When Ti6InSi (space group P-6m2) is calculated with HISS, the D(E) averaged from about 0.2 eV below to about 0.2 eV above E$_F$ is 0.430 states/eV per atom.

When TiSi2-type titanium digermanide ((001) in-plane biaxial strain of +1%) is calculated with r2SCAN+SOC, the D(E) averaged from about 0.2 eV below to about 0.2 eV above E$_F$ is 0.332 states/eV per atom, the strain energy E$_s$ is 2.223 meV atom⁻¹ and the ⟨σ$_∥$⟩ (tension positive) is 2.267 GPa.

When AgPdSn (space group R-3m) is calculated with GGA-PBEsol, the D(E) averaged from about 0.2 eV below to about 0.2 eV above E$_F$ is 0.384 states/eV per atom, the directionally averaged bare plasma frequency is 5.995 eV, the bare in-plane plasma frequency ω$_p$,ab is 6.624 eV, the Drude plasma energy ħω_p along the c axis is 4.481 eV, the direction-averaged ρλ is 11.75 10⁻¹⁶ Ω m² and the ρ$_{0λ}$ within the basal plane is 10.03 10⁻¹⁶ Ω m².

When MgZrCu4 (space group F-43m) is calculated with WC, the D(E) averaged from about 0.2 eV below to about 0.2 eV above E$_F$ is 0.448 states/eV per atom.

We ran mBEEF on δ-Al$_3$Ni$_2$ (under uniaxial strain of -2% in the [11-20] direction) and found that its D(E) averaged from about 0.2 eV below to about 0.2 eV above E$_F$ is 0.251 states/eV per atom, its strain energy E$_s$ is 3.748 meV atom⁻¹ and its tension-positive uniaxial stress is -4.421 GPa.

We ran TM on orthorhombic Cu1 Ir1 Zr1 (space group Cmcm) and found that its D(E) averaged from about 0.2 eV below to about 0.2 eV above E$_F$ is 0.601 states/eV per atom.

We ran r²SCAN on La2Co4AsP3 (space group Amm2) and found that its D(E) averaged from about 0.2 eV below to about 0.2 eV above E$_F$ is 0.606 states/eV per atom, its spin polarization near the Fermi level is 9.05 % and its highest spin magnetic moment among all atomic sites is 0.843 μ_B.

We ran GGA-PBEsol on orthorhombic Ag1 Nb1 Ti1 W1 (space group Pmmm) and found that its D(E) averaged from about 0.2 eV below to about 0.2 eV above E$_F$ is 0.866 states/eV per atom, its average band velocity magnitude at E$_F$ is 3.662 10⁵ m/s, its Hill-averaged shear modulus G$_H$ is 66.69 GPa, its Young's modulus (Voigt–Reuss–Hill average) is 179.2 GPa, its directionally averaged bare plasma frequency is 4.909 eV and its direction-averaged ρλ is 9.270 10⁻¹⁶ Ω m².

We ran HSE on rhombohedral Au2 Ba3 Pt1 Sb3 (space group R32) and found that its D(E) averaged from about 0.2 eV below to about 0.2 eV above E$_F$ is 0.174 states/eV per atom, its Hill-averaged shear modulus G$_H$ is 26.07 GPa, its Young's modulus (Voigt–Reuss–Hill average) is 67.24 GPa, its C11 is 111.7 GPa, its C12 is 61.26 GPa and its C13 is 20.21 GPa.

When orthorhombic Ir2 Pt1 (space group Immm) is calculated with BEEF-vdW, the D(E) averaged from about 0.2 eV below to about 0.2 eV above E$_F$ is 1.371 states/eV per atom and the average band velocity magnitude at E$_F$ is 4.130 10⁵ m/s.

We ran optB88-vdW on tetragonal N2 Sc1 Zr1 (space group P4/mmm) (under uniaxial strain of -1.5% in the [110] direction) and found that its D(E) averaged from about 0.2 eV below to about 0.2 eV above E$_F$ is 0.226 states/eV per atom, its average band velocity magnitude at E$_F$ is 8.564 10⁵ m/s, its strain energy E$_s$ is 4.058 meV atom⁻¹ and its tension-positive uniaxial stress is -7.345 GPa.

When W3Mn (space group Fm-3m) is calculated with OFR2, the D(E) averaged from about 0.2 eV below to about 0.2 eV above E$_F$ is 0.845 states/eV per atom, the spin polarization near the Fermi level is 51.53 % and the highest spin magnetic moment among all atomic sites is 1.917 μ_B.

When hexagonal Ag3 B1 (space group P6$_3$22) (using the Pd$_3$B cell parameters) is calculated with optB88-vdW, the D(E) averaged from about 0.2 eV below to about 0.2 eV above E$_F$ is 0.176 states/eV per atom.

We ran TASK on Ti2CuAs4 (space group P-4m2) and found that its D(E) averaged from about 0.2 eV below to about 0.2 eV above E$_F$ is 0.275 states/eV per atom.

We ran r²SCAN on rhombohedral Ag4 Ca1 Sb2 (space group R-3m) and found that its D(E) averaged from about 0.2 eV below to about 0.2 eV above E$_F$ is 0.139 states/eV per atom.

We ran DFT-LDA on tetragonal Pd2 Pt1 Sc3 (space group P4/mmm) and found that its D(E) averaged from about 0.2 eV below to about 0.2 eV above E$_F$ is 0.652 states/eV per atom.

When rocksalt hafnium nitride (under uniaxial strain of -0.8% in the [111] direction) is calculated with optB88-vdW, the D(E) averaged from about 0.2 eV below to about 0.2 eV above E$_F$ is 0.305 states/eV per atom, the average band velocity magnitude at E$_F$ is 10.66 10⁵ m/s, the strain energy E$_s$ is 0.708 meV atom⁻¹ and the tension-positive uniaxial stress is -2.485 GPa.

When Cr4Zn (space group I4/m) is calculated with DFT-LDA, the D(E) averaged from about 0.2 eV below to about 0.2 eV above E$_F$ is 0.882 states/eV per atom.

When monoclinic Al1 Zn2 (space group C2/m) (using the Au$_2$Al cell parameters) is calculated with rVV10, the D(E) averaged from about 0.2 eV below to about 0.2 eV above E$_F$ is 0.349 states/eV per atom.

When rhombohedral Al3 B2 P3 Sb2 (space group R3m) is calculated with HSE, the D(E) averaged from about 0.2 eV below to about 0.2 eV above E$_F$ is 0.089 states/eV per atom.

When VSTe (space group P3m1) (on the lattice of SnSTe) is calculated with r2SCAN+D3(BJ), the D(E) averaged from about 0.2 eV below to about 0.2 eV above E$_F$ is 0.816 states/eV per atom, the spin polarization near the Fermi level is 65.69 % and the highest spin magnetic moment among all atomic sites is 1.729 μ_B.

We ran HSE on hexagonal Ca1 La3 (space group P-6m2) and found that its D(E) averaged from about 0.2 eV below to about 0.2 eV above E$_F$ is 1.461 states/eV per atom.

When orthorhombic Au1 Cu1 In1 (space group Imma) is calculated with OFR2, the D(E) averaged from about 0.2 eV below to about 0.2 eV above E$_F$ is 0.268 states/eV per atom.

When trigonal Al3 Ga1 N3 P1 (space group P3m1) is calculated with HSE, the D(E) averaged from about 0.2 eV below to about 0.2 eV above E$_F$ is 0.117 states/eV per atom.